Simulation summary

With r2SCAN, we obtain for orthorhombic Ga3Sn5 (No. 65) a mean Bader charge (Ga) of -0.03 e and a mean Bader charge (Sn) of 0.02 e.
With r2SCAN, we obtain for Sc6Zn2ON (Fm-3m) a mean Bader charge (Sc) of 1.42 e, a mean Bader charge (Zn) of -2.41 e, a mean Bader charge (O) of -1.59 e and a mean Bader charge (N) of -2.09 e.
With r2SCAN, we obtain for orthorhombic SrIrSb (No. 62) a mean Bader charge (Sr) of 1.34 e, a mean Bader charge (Ir) of -1.29 e and a mean Bader charge (Sb) of -0.05 e.
Calculations on MgPtPuO6 (P-31c) with r2SCAN yield a mean Bader charge (Mg) of 1.78 e, a mean Bader charge (Pt) of 1.64 e, a mean Bader charge (Pu) of 2.62 e and a mean Bader charge (O) of -1.01 e.
With r2SCAN, we obtain for keatite (silica) a mean Bader charge (Si) of 3.37 e and a mean Bader charge (O) of -1.69 e.
Calculations on tetragonal Sc5Co4Ru (No. 123) with r2SCAN yield a mean Bader charge (Sc) of 1.43 e, a mean Bader charge (Co) of -1.38 e and a mean Bader charge (Ru) of -1.65 e.
Calculations on tetragonal Fr4TlF5 (No. 79) with r2SCAN yield a mean Bader charge (Fr) of 0.90 e, a mean Bader charge (Tl) of 0.79 e and a mean Bader charge (F) of -0.88 e.
With r2SCAN+rVV10, we obtain for monoclinic Sr3AsI3 (No. 11) a mean Bader charge (Sr) of 1.48 e, a mean Bader charge (As) of -2.03 e and a mean Bader charge (I) of -0.80 e.
With r2SCAN, we obtain for YTi2Pt2 (I4/mmm) a mean Bader charge (Y) of 1.74 e, a mean Bader charge (Ti) of 1.40 e and a mean Bader charge (Pt) of -2.27 e.
With r2SCAN, we obtain for orthorhombic V3Mo2Cr (No. 65) a mean Bader charge (V) of 0.45 e, a mean Bader charge (Mo) of -0.57 e and a mean Bader charge (Cr) of -0.22 e.
With r2SCAN+U, we obtain for monoclinic Fe2TiO4 (iron orthotitanate) (No. 15) a mean Bader charge (Fe) of 1.46 e, a mean Bader charge (Ti) of 2.36 e and a mean Bader charge (O) of -1.32 e.
With r2SCAN, we obtain for trigonal Cs2LaGdO4 (No. 164) a mean Bader charge (Cs) of 0.78 e, a mean Bader charge (La) of 2.04 e, a mean Bader charge (Gd) of 2.11 e and a mean Bader charge (O) of -1.43 e.
With r2SCAN+U, we obtain for monoclinic Li4Cr3VO8 (No. 10) a mean Bader charge (Li) of 0.90 e, a mean Bader charge (Cr) of 1.81 e, a mean Bader charge (V) of 1.90 e and a mean Bader charge (O) of -1.37 e.
With r2SCAN, we obtain for Sc6Sb2Te3Se (C2/m) a mean Bader charge (Sc) of 1.55 e, a mean Bader charge (Sb) of -1.73 e, a mean Bader charge (Te) of -1.39 e and a mean Bader charge (Se) of -1.70 e.
With r2SCAN, we obtain for tetragonal SrInSn2 (No. 123) a mean Bader charge (Sr) of 1.33 e, a mean Bader charge (In) of 0.02 e and a mean Bader charge (Sn) of -0.67 e.
With r2SCAN+rVV10, we obtain for monoclinic CsBaVTe4 (No. 11) a mean Bader charge (Cs) of 0.79 e, a mean Bader charge (Ba) of 1.41 e, a mean Bader charge (V) of 1.15 e and a mean Bader charge (Te) of -0.84 e.
Calculations on Sc3As2Se (Immm) with r2SCAN yield a mean Bader charge (Sc) of 1.66 e, a mean Bader charge (As) of -1.77 e and a mean Bader charge (Se) of -1.43 e.
Calculations on K2CrPN4 (I-4) with r2SCAN yield a mean Bader charge (K) of 0.82 e, a mean Bader charge (Cr) of 1.82 e, a mean Bader charge (P) of 3.58 e and a mean Bader charge (N) of -1.76 e.
With r2SCAN+U, we obtain for Cr2(PO4)(P2O7) (C2/c) a mean Bader charge (Cr) of 2.09 e, a mean Bader charge (P) of 3.90 e and a mean Bader charge (O) of -1.44 e.
With r2SCAN, we obtain for orthorhombic MgAgZn (No. 74) a mean Bader charge (Mg) of 1.52 e, a mean Bader charge (Ag) of -1.12 e and a mean Bader charge (Zn) of -0.41 e.
With r2SCAN+rVV10, we obtain for monoclinic C9H7NO2 (No. 4) a mean Bader charge (C) of 0.35 e, a mean Bader charge (H) of 0.09 e, a mean Bader charge (O) of -1.21 e and a mean Bader charge (N) of -1.29 e.
With r2SCAN, we obtain for Ti3FeCo2 (P-3m1) a mean Bader charge (Ti) of 1.30 e, a mean Bader charge (Fe) of -1.30 e and a mean Bader charge (Co) of -1.30 e.
Calculations on triclinic C10H8O4N6 (No. 2) with r2SCAN+rVV10 yield a mean Bader charge (C) of 0.51 e, a mean Bader charge (H) of 0.09 e, a mean Bader charge (O) of -1.20 e and a mean Bader charge (N) of -0.16 e.
With r2SCAN+U, we obtain for trigonal TlU(PO4)2 (No. 164) a mean Bader charge (Tl) of 0.89 e, a mean Bader charge (U) of 3.05 e, a mean Bader charge (P) of 3.87 e and a mean Bader charge (O) of -1.46 e.
Calculations on LaY2Sc2 (P4/mbm) with r2SCAN yield a mean Bader charge (La) of 0.76 e.
Calculations on hexagonal SrLaAl (No. 194) with r2SCAN yield a mean Bader charge (Sr) of 1.12 e, a mean Bader charge (La) of 0.92 e and a mean Bader charge (Al) of -2.04 e.
With r2SCAN, we obtain for orthorhombic PdTiO4 (No. 65) a mean Bader charge (Pd) of 1.62 e, a mean Bader charge (Ti) of 2.37 e and a mean Bader charge (O) of -1.00 e.
With r2SCAN+rVV10, we obtain for Ba6Bi2SbAt3 (C2/m) a mean Bader charge (Ba) of 1.33 e, a mean Bader charge (Bi) of -1.81 e, a mean Bader charge (Sb) of -1.86 e and a mean Bader charge (At) of -0.82 e.
With r2SCAN, we obtain for orthorhombic La2YPd2AgIn3 (No. 38) a mean Bader charge (La) of 1.43 e, a mean Bader charge (Y) of 1.67 e, a mean Bader charge (Pd) of -1.37 e, a mean Bader charge (Ag) of -0.83 e and a mean Bader charge (In) of -0.32 e.
Calculations on Dy3InS6 (Pnnm) with r2SCAN yield a mean Bader charge (Dy) of 1.96 e, a mean Bader charge (In) of 1.44 e and a mean Bader charge (S) of -1.22 e.
Calculations on tetragonal SrPd4Al8 (No. 139) with r2SCAN yield a mean Bader charge (Sr) of 1.27 e, a mean Bader charge (Pd) of -2.18 e and a mean Bader charge (Al) of 0.93 e.
Calculations on monoclinic Ti2FeGe2 (No. 12) with r2SCAN yield a mean Bader charge (Ti) of 1.30 e, a mean Bader charge (Fe) of -0.30 e and a mean Bader charge (Ge) of -1.15 e.